Rh7Ru5 in #10, neutral Rh vacancy (V_Rh) (next to 10 Rh and 2 Ru), 24-atom cell, Ru-rich / r²SCAN+rVV10 / defect formation energy: 2.3 eV
HgSnAs2 in I-42d, neutral As-on-Hg antisite, 32-atom cell, from the pure elements / r²SCAN+rVV10 (remark: doubtful: it includes the strain energy of another functional's geometry) / defect formation energy: 1.5 eV
Al3Ni2Y in #191, neutral Al vacancy (V_Al) (site 1 of 2), 36-atom cell, from the pure elements / GGA-PBEsol / defect formation energy: 2.9 eV
Ga4NPAs2 in #115, neutral N interstitial (N_i), 32-atom cell, from the pure elements / HSE / defect formation energy: 0.4 eV
Al5GaP3Sb3 in #25, neutral P-on-Al antisite defect (P_Al) (next to 4 P), 24-atom cell, from the pure elements / HSE (remark: doubtful: it includes the strain energy of another functional's geometry) / defect formation energy: 3.3 eV
MoN in Pm-3m, neutral B interstitial, 24-atom cell, Mo-rich / MACE-MPA-0 (machine-learned potential) / defect formation energy: -2.0 eV
Al4In2P5Sb in #156, neutral Al vacancy (V_Al) (site 4 of 4), 36-atom cell, from the pure elements / LDA (remark: doubtful: it includes the strain energy of another functional's geometry) / defect formation energy: 4.6 eV
ZnHg6CdSe8 in #111, neutral Se-on-Hg antisite defect (Se_Hg) (site 3 of 3), 32-atom cell, from the pure elements / SG4 (remark: doubtful: it includes the strain energy of another functional's geometry) / defect formation energy: 1.7 eV
Ga4SrBaO8 in #44, neutral Ga vacancy (V_Ga), 28-atom cell, from the pure elements / r²SCAN / defect formation energy: 9.9 eV
Ca2Au2AsSb in P3m1, neutral Ca vacancy (site 1 of 2), 24-atom cell, from the pure elements / r²SCAN / defect formation energy: 3.3 eV
Al2Ga4PAs5 in #1, neutral P interstitial (P_i), 24-atom cell, from the pure elements / HSE (remark: doubtful: it includes the strain energy of another functional's geometry) / defect formation energy: 3.5 eV
Cu2AgAu4 in #55, neutral Cu-on-Au antisite defect (Cu_Au) (11-fold site), 28-atom cell, from the pure elements / mBEEF (remark: doubtful: it includes the strain energy of another functional's geometry) / defect formation energy: 0.4 eV